Computed values

* Ba8W3Re2O24 [No. 166]: hybrid DFT (HSE06) theoretical E_gap 0.39 eV
* Mg3Ni7B2 [No. 166]: DFT (r2SCAN) reflectance at 450 nm 49 %, reflectance at 550 nm 62 %, reflectance at 633 nm 64 %, reflectance at 650 nm 64 %
* Y2Co2Cu [No. 71]: DFT (r2SCAN) maximum spin moment within an atomic sphere 1.46 μ_B
* SrBON [P21/c]: DFT (r2SCAN) average volume of strontium atoms by Bader partitioning 16.6 Å^3, average volume of boron atoms by Bader partitioning 2.0 Å^3, average volume of oxygen atoms by Bader partitioning 15.8 Å^3, average volume of nitrogen atoms by Bader partitioning 16.7 Å^3